When a Zn atom (bonded to 3 O; to 4 O without the defect; 2.54 Å from the defect) at interstitial H (charge -1; as a hydroxyl; nearest metals Ga at 2.4 Å, Zn at 2.5 Å, Zn at 2.5 Å, Ga at 2.8 Å and In at 3.0 Å) in amorphous 1:4:1 indium-gallium-zinc oxide is calculated with HSE06 on r2SCAN geometries (remark: such values missed their lab check; a learned potential made the glass; it may ionize in a larger cell; metals trap two of the electrons, and in HSE06 such forms are almost never as stable as charge +1), the ⁶⁷Zn quadrupolar coupling constant C_Q is 14.1 MHz.
When MeCHO adsorbed on β-Si3N4(0001) with 6.0 NH2 and 6.0 NH per nm² (coverage 0.67 per nm², reacted: C2H6NO (with NH2 from the surface, on Si)) is calculated with RPBE-D3//r2SCAN+rVV10 (remark: not checked against measurements; other products may be lower), the reactive chemisorption energy, gas-phase reference (negative = exothermic) is -0.90 eV.
When single K atom on a pristine graphene monolayer without a substrate is calculated with HSE06+rVV10 on r2SCAN+rVV10 geometries (remark: not checked against measurements; assumes that the spin changes freely), the trans-sheet penetration energy barrier measured from the as-landed position is 16.91 eV.
When the initial uptake of tetrakis(dimethylamido)hafnium after the inhibitor 1,2,4-triazole (100 Pa; a full layer wherever it stays) on bare W(110) vs. a-HfO$_2$ (6.7 OH/nm²) (precursor at 10 Pa) is calculated with transition-state theory on optB88-vdW//r2SCAN+rVV10 (no better than guessing on published processes) (remark: r2SCAN+rVV10 missed its lab check on sticking probabilities; first steps on ideal surfaces, not a film's selectivity; one patch of a glass that a learned potential made; this approach missed its lab check on selectivity; uptake on W(110) may be too high), the log10 of the uptake selectivity for W(110) over HfO$_2$ (ratio of rates) at 150 °C is 0.2.
When TiCl$_4$ on unpassivated, bare Ta(110) (coverage 0.81 per nm², intact) is calculated with vdW-DF2, the length of the shortest adsorbate-to-surface Ti-Ta bond is 2.73 angstrom.
We ran rev-vdW-DF2 on P2* → 2 P* on the Al-terminated (110) surface of Al$_3$Ta (remark: this method missed its lab check; the barrier may be too low, as DFT didn't follow the whole path) and found that its E$_a$ from the adsorbed reactant is 1.12 eV.
We ran transition-state theory on rev-vdW-DF2//r2SCAN+rVV10 on the reaction MoF6 → MoF5* + F* on bare Pt(111) surface (1.07 nm² cell, gas at 10 Pa) (remark: this method missed its lab check on sticking probabilities; a higher saddle may lie on the way; a structure isn't fully relaxed; its electronic state is in doubt; the product can fall back, so it assumes a further step that takes 1 s) and found that its log10 of the site-normalized net reaction rate in s⁻¹ at 150 °C, with competing channels neglected is -17.6, its log10 of the site-normalized net reaction rate in s⁻¹ at 250 °C, with competing channels neglected is -16.3, its log10 of the site-normalized net reaction rate in s⁻¹ at 350 °C, with competing channels neglected is -15.4 and its log10 of the site-normalized net reaction rate in s⁻¹ at 450 °C, with competing channels neglected is -14.7.
When the 24 In atoms in amorphous InGaZnO4 of low density (5.24 g/cm³) (defect-free, quenched sample 5) is calculated with HSE06 on r2SCAN geometries (remark: such values missed their lab check, which had only other elements; a learned potential made the glass), the average magnitude of the ¹¹⁵In quadrupole coupling constant C_Q over all In atoms is 230 MHz, the mean absolute ¹¹⁵In quadrupolar coupling constant C_Q over the 17 sites coordinated by 5 O atoms is 220 MHz and the mean absolute ¹¹⁵In quadrupolar coupling constant C_Q over the 6 sites coordinated by 6 O atoms is 243 MHz.